bare Ru(0001) slab, dichlorobis(cyclopentadienyl)hafnium adsorbed on a full inhibitor layer of butanethiol (bound by BuSH → C4H9S* + ½ H2; 5.7 per nm²), cell footprint 1.57 nm² | transition-state theory on optB88-vdW//r2SCAN+rVV10 (remark: not checked against measurements; with estimated vibrations) | log10 of the rate coefficient for molecular desorption in s⁻¹ at 150 °C 10.5 | log10 of the rate coefficient for molecular desorption in s⁻¹ at 250 °C 11.9 | log10 of the rate coefficient for molecular desorption in s⁻¹ at 350 °C 12.8
low quartz (silica), platinum at an interstitial site, net magnetization 1 μB (q = -1), 0 μB (q = -2), metastable geometry for q = -1 | DFT (r2SCAN) (remark: one charge is never the lowest (negative U); such values missed their lab check) | PL band width W(0 K) for electron capture by the -1 state 0.53 eV | PL FWHM (0 K, hole capture, initial charge -2) 0.50 eV
InGaZnO4 in a low-density amorphous state at 5.24 g/cm³, O atom (bonded to 2 In and 1 Ga; 2.01 Å from the defect) at interstitial H (charge +1; as a hydroxyl; nearest metals Ga at 2.4 Å, Zn at 2.4 Å, In at 3.1 Å, Ga at 3.3 Å and Ga at 3.3 Å) | DFT (r2SCAN) (remark: not checked against measurements; a learned potential made the glass; without the cell's charged background, about 0.2 eV higher per unit of positive charge; with the core hole its sign may differ) | ΔE_B(O 1s, initial state) with respect to the pristine-film O average -0.07 eV | initial-state chemical shift of the O 1s XPS binding energy from the same atom's defect-free value 0.30 eV
amorphous HfO2 with 6.7 OH per nm², reaction [C4H4N]* + HfCp(NMe2)3 → NMe2* + [C4H4N]Hf(C5H5)(NMe2)2 (HfCp(NMe2)3 = (cyclopentadienyl)tris(dimethylamido)hafnium) at a full inhibitor layer of pyrrole (bound by pyrrole + OH* → C4H4N* + H2O; 3.3 per nm²), 1.19 nm² cell | optB88-vdW//r2SCAN+rVV10 (remark: not checked against measurements; an unconfirmed saddle; one patch of a glass that a learned potential made) | energy of the transition state with respect to the separated reactants 0.08 eV | E_TS − E_IS, with the adsorbed state as initial state (IS) 1.35 eV
c-silicon, gallium–platinum complex (Ga_Si–Pt_Si), total magnetic moment 0 μB for q = +1 and 1 μB for q = 0 | DFT (r2SCAN) (remark: such barriers missed their lab check, and real ones can be far lower) | Marcus-theory energy barrier to electron capture, initial charge +1 0.40 eV | hole capture barrier E_b (classical, CCD, initial charge state q = 0) 0.11 eV | non-radiative hole-capture barrier by Marcus theory, starting from charge state 0 0.10 eV